At the PBEsol level, a tetragonal TaPt(110) slab (space group P4/mmm, #123) (film thickness 5.9 Å) shows a D(E) averaged from about 0.2 eV below to about 0.2 eV above EF of 0.776 states/eV per atom.